Calculated properties

gas-phase DEA reaction InHF + e⁻ → InH⁻ + F | CCSD(T)//ωB97X-D3(BJ) (remark: not checked against measurements) | thermochemical threshold energy at 0 K: 3.26 eV
gas-phase dissociative ionization e⁻ + Ta(O)Me3 → TaMe3⁺ + O + 2 e⁻ | B2GP-PLYP-D3(BJ)//ωB97X-D3(BJ) (remark: not checked against measurements) | thermochemical threshold energy at 0 K: 14.96 eV
the gas-phase dissociative ionization e⁻ + LaH(NHMe)2 → La(NHMe)2⁺ (rearranged) + H + 2 e⁻ | PBE0-D3(BJ)//ωB97X-D3(BJ) (remark: not checked against measurements) | thermochemical threshold energy at 0 K: 7.43 eV
dipolar dissociation (DD) channel e⁻ + SiHF2I → I⁻ + [SiHF2]⁺ + e⁻ (gas phase) | ωB97M-V//ωB97X-D3(BJ) (remark: not checked against measurements) | thermochemical threshold energy at 0 K: 8.68 eV
gas-phase dissociative ionization e⁻ + PtMe2(cod) → PtMe2 + cod⁺ + 2 e⁻, cod: 1,5-cyclooctadiene | r2SCAN-D4//ωB97X-D3(BJ) (remark: not checked against measurements) | thermochemical threshold energy at 0 K: 10.88 eV
the gas-phase dissociative electron attachment e⁻ + Ta(OMe)5 → Ta(OMe)4 + OCH3⁻ | ωB97M-V//ωB97X-D3(BJ) (remark: not checked against measurements) | thermochemical threshold energy at 0 K: 2.93 eV
gas-phase dissociative electron attachment e⁻ + ZnH(SiMe3) → Zn(SiMe3) + H⁻ | r2SCAN-D4//ωB97X-D3(BJ) (remark: not checked against measurements) | thermochemical threshold energy at 0 K: 2.44 eV
gas-phase DEA channel Pb(OH)3 + e⁻ → Pb(OH)2⁻ + OH | B2GP-PLYP-D3(BJ)//ωB97X-D3(BJ) (remark: not checked against measurements) | thermochemical threshold energy at 0 K: 0.11 eV
gas-phase dissociative electron attachment e⁻ + AlMe(SMe) → Al(SMe)⁻ + CH3 | r2SCAN-D4//ωB97X-D3(BJ) (remark: not checked against measurements) | thermochemical threshold energy at 0 K: 1.30 eV
gas-phase ion-pair formation e⁻ + Ta(NtBu)(NMe2) → Ta(NMe2)⁻ + NtBu⁺ (rearranged) + e⁻ | B2GP-PLYP-D3(BJ)//ωB97X-D3(BJ) (remark: not checked against measurements) | thermochemical threshold energy at 0 K: 12.21 eV
SiHI + I⁻ channel of DEA to gaseous SiHI2 | ωB97M-V//ωB97X-D3(BJ) (remark: not checked against measurements) | thermochemical threshold energy at 0 K: -1.20 eV
the gas-phase dissociative ionization e⁻ + CF3CH2CF3 → CF3CH2⁺ (rearranged) + CF3 + 2 e⁻, parent molecule: 1,1,1,3,3,3-hexafluoropropane | ωB97M-V//ωB97X-D3(BJ) | thermochemical threshold energy at 0 K: 13.11 eV
gas-phase dissociative ionization e⁻ + AlMe(iPr) → AlMe + iPr⁺ + 2 e⁻ | CCSD(T)//ωB97X-D3(BJ) (remark: not checked against measurements) | thermochemical threshold energy at 0 K: 8.81 eV
gas-phase dissociative ionization e⁻ + SiCl(NMe2) → SiCl + NMe2⁺ + 2 e⁻ | B2GP-PLYP-D3(BJ)//ωB97X-D3(BJ) (remark: not checked against measurements; a ground state's spin is unsure; the ion is taken intact, though it has a lower isomer) | thermochemical threshold energy at 0 K: 12.86 eV
dipolar dissociation (DD) channel e⁻ + ReH2 → H⁻ + [ReH]⁺ + e⁻ (gas phase) | CCSD(T)//ωB97X-D3(BJ) (remark: not checked against measurements; a ground state's spin is unsure) | thermochemical threshold energy at 0 K: 9.26 eV
the gas-phase dissociative ionization e⁻ + SiH2FCl → SiH2Cl + F⁺ + 2 e⁻ | r2SCAN-D4//ωB97X-D3(BJ) (remark: not checked against measurements) | thermochemical threshold energy at 0 K: 23.94 eV